Task: estimate the r2SCAN+rVV10 result for Cs$_{2}$UO$_{2}$Se$_{2}$ [C2/m].
Answer: electrons per atom (filled shells, O 2p) 4.3, band centre from the valence band top (filled shells, O 2p) -3.73 eV, electrons per atom (filled shells, Se 4p) 4.7 and band centre from the valence band top (filled shells, Se 4p) -0.82 eV

Task: estimate the r2SCAN result for BaO<sub>6</sub>Ti<sub>2</sub>Zn [C2/c].
Answer: electrons per atom (filled shells, O 2p) 5.1 and band centre from the valence band top (filled shells, O 2p) -2.05 eV

Task: estimate the r2SCAN result for Y2RuGa3 [R-3m].
Answer: electrons per atom (filled shells, Ga 4p) 2.3 and band centre from the Fermi level (filled shells, Ga 4p) -3.15 eV

Task: estimate the r2SCAN result for TiRh$_{4}$Zn$_{2}$Sn [P4/mmm].
Answer: electrons per atom (filled shells, Sn 5s) 1.3, band centre from the Fermi level (filled shells, Sn 5s) -9.14 eV, electrons per atom (filled shells, Sn 5p) 2.9 and band centre from the Fermi level (filled shells, Sn 5p) -4.76 eV

Task: estimate the r2SCAN result for Co$_{2}$AlB$_{2}$ [Cmmm].
Answer: electrons per atom (filled shells, Co 3d) 7.9, band centre from the Fermi level (filled shells, Co 3d) -2.54 eV, electrons per atom (filled shells, Al 3p) 2.2, band centre from the Fermi level (filled shells, Al 3p) -5.03 eV, electrons per atom (filled shells, B 2p) 2.7 and band centre from the Fermi level (filled shells, B 2p) -6.23 eV

Task: estimate the r2SCAN result for BaCaAuN [Cmcm].
Answer: electrons per atom (filled shells, Ba 5p) 6.0, band centre from the valence band top (filled shells, Ba 5p) -12.84 eV, electrons per atom (filled shells, Au 5d) 9.9, band centre from the valence band top (filled shells, Au 5d) -3.87 eV, electrons per atom (filled shells, N 2p) 4.8 and band centre from the valence band top (filled shells, N 2p) -0.80 eV

Q: What does r2SCAN give for LaY$_{2}$Ni [Cmcm]?
A: The electrons per atom (filled shells, Ni 3d) is 8.8 and the band centre from the Fermi level (filled shells, Ni 3d) is -2.05 eV.

Q: What does r2SCAN give for ScMnCoP2 [I-4m2]?
A: The electrons per atom (filled shells, P 3p) is 3.6 and the band centre from the Fermi level (filled shells, P 3p) is -5.46 eV.

Q: What does r2SCAN give for MnPd$_{8}$As$_{2}$ [Cm]?
A: The electrons per atom (filled shells, As 4p) is 3.4 and the band centre from the Fermi level (filled shells, As 4p) is -4.96 eV.

Task: estimate the r2SCAN result for ordered CoAs$_{0.5}$P$_{0.5}$ [P2$_{1}$/m].
Answer: electrons per atom (filled shells, P 3p) 3.6 and band centre from the Fermi level (filled shells, P 3p) -5.26 eV

Task: estimate the r2SCAN+U result for CsFeBP$_{3}$O$_{11}$ [Pnma].
Answer: electrons per atom (filled shells, Cs 5p) 6.0, band centre from the valence band top (filled shells, Cs 5p) -5.92 eV, electrons per atom (filled shells, Fe 3d) 5.6, band centre from the valence band top (filled shells, Fe 3d) -5.68 eV, electrons per atom (filled shells, B 2p) 1.1 and band centre from the valence band top (filled shells, B 2p) -6.87 eV

Task: estimate the r2SCAN result for Ba3Ge4 [Cmmm].
Answer: electrons per atom (filled shells, Ba 5p) 6.0, band centre from the valence band top (filled shells, Ba 5p) -13.98 eV, electrons per atom (filled shells, Ge 4s) 1.6, band centre from the valence band top (filled shells, Ge 4s) -7.99 eV, electrons per atom (filled shells, Ge 4p) 3.3 and band centre from the valence band top (filled shells, Ge 4p) -2.31 eV

Q: What does r2SCAN give for La$_{3}$Pd$_{20}$Si$_{6}$ [Fm-3m]?
A: The electrons per atom (filled shells, Si 3p) is 2.8 and the band centre from the Fermi level (filled shells, Si 3p) is -4.26 eV.

Task: estimate the r2SCAN+U result for Rb$_{2}$Ni$_{3}$RhF$_{12}$ [R-3m].
Answer: electrons per atom (filled shells, Rb 4p) 6.0, band centre from the Fermi level (filled shells, Rb 4p) -9.09 eV, electrons per atom (filled shells, Ni 3d) 8.1, band centre from the Fermi level (filled shells, Ni 3d) -2.45 eV, electrons per atom (filled shells, Rh 4d) 6.8 and band centre from the Fermi level (filled shells, Rh 4d) -2.47 eV

Q: What does r2SCAN give for potassium nickel(IV) periodate [P312]?
A: The electrons per atom (filled shells, O 2p) is 4.9 and the band centre from the valence band top (filled shells, O 2p) is -2.52 eV.

Task: estimate the r2SCAN result for Na$_{2}$ErWO$_{4}$(PO$_{4}$) [Ibca].
Answer: electrons per atom (filled shells, Er 5d) 1.2, band centre from the valence band top (filled shells, Er 5d) -2.97 eV, electrons per atom (filled shells, W 5d) 3.2, band centre from the valence band top (filled shells, W 5d) -3.18 eV, electrons per atom (filled shells, P 3p) 1.0 and band centre from the valence band top (filled shells, P 3p) -4.65 eV

Task: estimate the r2SCAN+rVV10 result for Ba<sub>2</sub>PdS<sub>5</sub>U [Cmc2<sub>1</sub>].
Answer: electrons per atom (filled shells, Ba 5p) 6.0, band centre from the Fermi level (filled shells, Ba 5p) -12.64 eV, electrons per atom (filled shells, Pd 4d) 9.0, band centre from the Fermi level (filled shells, Pd 4d) -2.82 eV, electrons per atom (filled shells, U 6d) 2.6 and electrons per atom (filled shells, U 5f) 2.9

Q: What does r2SCAN+rVV10 give for RbKSiTe$_{3}$ [P-1]?
A: The electrons per atom (filled shells, Rb 4p) is 6.0, the band centre from the valence band top (filled shells, Rb 4p) is -10.74 eV, the electrons per atom (filled shells, K 3p) is 6.0, the band centre from the valence band top (filled shells, K 3p) is -13.58 eV, the electrons per atom (filled shells, Si 3p) is 2.5 and the electrons per atom (filled shells, Te 5s) is 1.8.

Q: What does r2SCAN+U give for BaCo(SeO3)2 [C2/c]?
A: The electrons per atom (filled shells, O 2p) is 5.0 and the band centre from the valence band top (filled shells, O 2p) is -2.85 eV.

Q: What does r2SCAN give for La(SeO$_{4}$)Cl [C2/m]?
A: The electrons per atom (filled shells, Cl 3p) is 5.4, the band centre from the valence band top (filled shells, Cl 3p) is -0.84 eV, the electrons per atom (filled shells, O 2p) is 4.8 and the band centre from the valence band top (filled shells, O 2p) is -2.98 eV.

Q: What does r2SCAN+rVV10 give for Sr$_{3}$PdAs$_{4}$ [Immm]?
A: The electrons per atom (filled shells, Pd 4d) is 9.2, the band centre from the Fermi level (filled shells, Pd 4d) is -3.31 eV, the electrons per atom (filled shells, As 4s) is 1.7, the band centre from the Fermi level (filled shells, As 4s) is -10.86 eV, the electrons per atom (filled shells, As 4p) is 4.2 and the band centre from the Fermi level (filled shells, As 4p) is -2.72 eV.

Task: estimate the r2SCAN result for Ac$_{3}$CmZr$_{4}$O$_{14}$ [R-3m].
Answer: electrons per atom (filled shells, Ac 6d) 1.0, band centre from the valence band top (filled shells, Ac 6d) -2.93 eV, electrons per atom (filled shells, Ac 5f) 0.4, band centre from the valence band top (filled shells, Ac 5f) -2.24 eV, electrons per atom (filled shells, Cm 6d) 1.1 and band centre from the valence band top (filled shells, Cm 6d) -2.85 eV

Q: What does r2SCAN+rVV10 give for potassium thiobenzoate [C2/c]?
A: The electrons per atom (filled shells, K 3p) is 6.0, the band centre from the valence band top (filled shells, K 3p) is -12.28 eV, the electrons per atom (filled shells, H 1s) is 0.7, the band centre from the valence band top (filled shells, H 1s) is -5.98 eV, the electrons per atom (filled shells, C 2p) is 2.8 and the band centre from the valence band top (filled shells, C 2p) is -4.87 eV.

Task: estimate the r2SCAN+rVV10 result for KTlCdBr$_{4}$ [P2$_{1}$/m].
Answer: electrons per atom (filled shells, K 3p) 6.0, band centre from the valence band top (filled shells, K 3p) -12.11 eV, electrons per atom (filled shells, Tl 6s) 2.0, band centre from the valence band top (filled shells, Tl 6s) -3.20 eV, electrons per atom (filled shells, Tl 6p) 0.8 and electrons per atom (filled shells, Cd 4d) 10